Computed values

[r2SCAN + T-matrix and Boltzmann transport] 3C-SiC (F-43m), interstitial As, charge +1, 2 unpaired electrons, no free-carrier scattering, 1e20 defects/cm³ (remark: this method missed its lab check on dopants that give free carriers; the defect's scattering is probably a little low; leaves out scattering by the defect's spin or reorientation; may not be converged in the phonon mesh): reduction in lattice thermal conductivity at 300 K = 68 %, defect contribution to the thermal resistivity at 300 K = 4.2 m K/kW